We ran r²SCAN on non-polar orthorhombic (Pbcn) HfO2 with Ca on 3.12% of the cation sites and compensating vacancies on 1.56% of the O sites (clamped to the polar phase's (001) plane at -2% biaxial strain, in its own lowest orientation, one quasi-random Hf31CaO63 cell) (remark: not checked against measurements) and found that its energy relative to the polar o-phase (Pca2_1) film is 10.8 meV per formula unit.

When the initial uptake of RuO4 after the inhibitor trimethoxy(propyl)silane (100 Pa; a layer with a one-molecule gap in each cell wherever it stays) on bare (100)-oriented TiN relative to amorphous Si3N4 with surface group densities of 4.3 nm⁻² for NH2 and 4.3 nm⁻² for NH (precursor at 10 Pa) is calculated with transition-state theory on r2SCAN+rVV10 (no better than guessing on published processes) (remark: this method missed its lab check on sticking probabilities; first steps on ideal surfaces, not a film's selectivity; one patch of a glass that a learned potential made; the limits are for a further step that takes 1 s or no time; the slab has a lower form; this approach missed its lab check on selectivity), the lower limit of lg(r_TiN(100)/r_Si3N4) at 150 °C is 7.5, the lower limit of lg(r_TiN(100)/r_Si3N4) at 250 °C is 6.9, the lower limit of lg(r_TiN(100)/r_Si3N4) at 350 °C is 6.4, the upper limit of log10 of the uptake rate on TiN(100) over that on Si3N4 at 150 °C is 10.4, the upper limit of log10 of the uptake rate on TiN(100) over that on Si3N4 at 250 °C is 9.2 and the upper limit of log10 of the uptake rate on TiN(100) over that on Si3N4 at 350 °C is 8.4.

When the reaction Al(C2H5)(acac)* → Al(acac)* + C2H5* on Al/Rh-terminated RhAl(110) (acac: acetylacetonate) is calculated with RPBE//rev-vdW-DF2 (remark: this method puts whole depositions too far uphill), the reaction energy with each species adsorbed separately is -0.64 eV.

We ran scalar-relativistic MP2 on an isolated pair of neutral Si and Ar atoms (lowest electronic state found, relative to the separate atoms) (remark: not checked against measurements) and found that its interaction energy at a separation of 2.8 Å is 0.022 eV.

When a single Cu adatom on the Al(110) surface is calculated with r2SCAN+rVV10 (remark: this method missed its lab check on barriers; the adatom is metastable, as it's lower once it enters or rearranges the surface), the hopping barrier along the easiest diffusion direction is 0.579 eV, the activation energy for adatom hopping in the second easiest direction is 1.336 eV and the adatom–substrate atom exchange barrier is 0.495 eV.

When a stack of two identically oriented MoSe2 monolayers gliding from the AbA BcB to the AbA CaC arrangement (under a vertical pressure of 2 GPa, sites lettered from the bottom, anions in capitals) is calculated with DFT-LDA (remark: not checked against measurements), the 2D elastic tensor component C11 of one layer is 124.4 N/m and the 2D elastic tensor component C12 of one layer is 26.0 N/m.

We ran GGA-PBEsol on the band of the symmetric C-H stretch of CH3 bonded to N (4 modes per cell) at the reacting site before the step O-H* + O-Hf(C5H5)(NMe2)2* → (O)2Hf(C5H5)(NMe2)* + HNMe2 (earlier: HfCp(NMe2)3 binds at O-H and loses NMe2 as HNMe2) on amorphous SiO2 with 4.1 OH per nm² (1.5 nm² cell) (remark: not checked against measurements; one small patch, and a learned potential made the glass; rough, from few k-points) and found that its in-plane IR intensity per cell (x + y) is 270 km/mol.

We ran LDA on r2SCAN+rVV10 geometries on a wurtzite AlN(0001) film sandwiched between two Al(111) electrodes under short-circuit boundary conditions (6 cation planes thick, fcc Al strained to fit the film, abrupt single-domain model) (remark: the same calculation in HSE06 missed its lab check; the film is so thin that its interfaces distort its middle; an electrode reconstructed) and found that its n-type Schottky barrier with polarisation pointing away from the interface is 1.91 eV, its n-type Schottky barrier with polarisation pointing towards the interface is 1.98 eV, its p-type SBH (polarization away from the interface) is 2.41 eV and its φBp at the interface where P points from the film into the electrode is 2.34 eV.